{"formula": "MgHfNiCu", "sg": "F-43m, #216", "case": "(110)-oriented surface, 8.8 Å film", "xc": "SG4", "workfunction [eV]": 3.8}
{"formula": "BaSr₄Ca", "sg": "P4/mmm, #123", "case": "(101)-oriented surface, 13.3 Å film", "xc": "BEEF-vdW", "workfunction [eV]": 2.7}
{"formula": "Nb₈W", "sg": "I4/mmm, #139", "case": "(110)-oriented surface, 20.8 Å film", "xc": "DFT (PBEsol)", "workfunction [eV]": 4.6}
{"formula": "Hf₃Zr₂CN₄", "sg": "I4mm, #107", "case": "(110)-oriented surface, 9.1 Å film", "xc": "DFT (r2SCAN)", "workfunction [eV]": 2.1}
{"formula": "Na₂Nb₂Se₃S", "sg": "P3m1, #156", "case": "(11-20)-oriented surface, 3.5 Å film", "xc": "WC", "workfunction [eV]": 3.9}
{"formula": "Zr₄GaSnC₂", "sg": "P-6m2, #187", "case": "(11-20)-oriented surface, 5.0 Å film", "xc": "hybrid DFT (HSE06)", "workfunction [eV]": 3.3}
{"formula": "TaNb6", "sg": "I4/mmm", "case": "(100) surface, 6.5 Å film", "xc": "HISS", "remark": "doubtful: the cells may differ in a second way, such as a distortion that only some of them made, so their differences needn't come from the stated change", "workfunction [eV]": 3.6}
{"formula": "Pt₂NiSi₄", "sg": "R-3m, #166", "case": "(11-20)-oriented surface, 7.5 Å film", "xc": "HISS", "workfunction [eV]": 5.1}
{"formula": "V₂MoSe₆", "sg": "C2/m, #12", "case": "freestanding sheet, 2 layers", "xc": "HISS", "workfunction [eV]": 5.4}
{"formula": "ZrCoPt₂", "case": "slab cut parallel to the (100) plane, about 8 Å thick ({110} on the underlying tetragonal axes), with Ir for the outermost Co", "xc": "hybrid DFT (HSE06)", "remark": "doubtful", "workfunction [eV]": 4.4}
{"formula": "CaBi₂F₈", "case": "slab cut parallel to the (100) plane, about 8 Å thick (on the ordered crystal's own axes), with Br for the outermost F", "xc": "DFT (r2SCAN)", "workfunction [eV]": 4.2}
{"formula": "FeNb₂S₆", "case": "V_{S}⁰ (site 1 of 3) in a sheet, 27-atom cell", "xc": "DFT (r2SCAN)", "remark": "doubtful", "workfunction [eV]": 5.4}
{"formula": "Pd₈AgGa₂", "sg": "C2/m, #12", "case": "(110)-oriented surface, 11.4 Å film", "xc": "hybrid DFT (HSE06)", "workfunction [eV]": 4.6}
{"formula": "In₄GaTe₃Se₂", "sg": "R-3m, #166", "case": "(11-20)-oriented surface, 8.4 Å film", "xc": "WC", "workfunction [eV]": 4.4}
{"formula": "CoPtSi", "sg": "F-43m, #216", "case": "(110)-oriented surface, 5.8 Å film", "xc": "DFT (PBEsol)", "workfunction [eV]": 5.0}
{"formula": "BaZn", "sg": "P6₃/mmc, #194", "case": "(10-10)-oriented surface, 12.0 Å film", "xc": "AM05", "workfunction [eV]": 1.1}